Sc4S (R-3m, No. 166), (10-11) surface plane, 8.8 Å film / r²SCAN / average nearest-neighbor distance: 2.765 Å
Au4MnY, slab model of the (110) surface, about 8 Å thick, with Ag for the outermost Au / AM05 / WF: 3.69 eV